When Bi substituting for Se (next to 1 Mg and 3 Zn) in Mg3Cd2ZnSe6 (P3m1) (1 in 24) is calculated with r2SCAN+D3(BJ) (remark: doubtful: the moment doesn't fit the electron count, so bands are partly filled on this k-mesh), the net spin moment of the cell is 0.778 μB and the largest spin moment on one atom is 0.220 μB.

When Na_Mg (site 1 of 2) in rhombohedral CsMgH3 (R-3m) (with 8.33% sodium) is calculated with mBJ (remark: doubtful), the net spin moment of the cell is 1 μB.

When P_O (site 3 of 4) in tetragonal Ba4Zr3O10 (I4/mmm) (1-in-20 replacement) is calculated with DFT-PBEsol (remark: doubtful), the net spin moment of the cell is 0.333 μB and the largest spin moment on one atom is 0.184 μB.

When V_N× (site 4 of 4) in rhombohedral InAl2N3 (R3) (supercell of 24 atoms) is calculated with DFT-PBEsol (remark: doubtful), the net spin moment of the cell is 0.122 μB and the largest spin moment on one atom is 0.009 μB.